{"formula": "Sb adsorbed on free-standing single-layer 2H-WS2", "xc": "DFT-HSE06", "remark": "not checked against measurements", "E_form of the neutral state, Sb-rich limit (μ_Sb = bulk Sb) [eV]": 2.47}
{"formula": "substitutional Sn on the Mo site in freestanding 2H-MoS2 monolayer", "xc": "rev-vdW-DF2", "remark": "not checked against measurements", "formation energy when neutral (from α-Sn and bcc Mo) [eV]": 5.36}
{"formula": "substitutional Ag on the W site in freestanding 2H-WSe2 monolayer", "xc": "r2SCAN+rVV10", "remark": "not checked against measurements", "formation energy in the neutral charge state with chemical potentials from fcc Ag and bcc W [eV]": 5.36}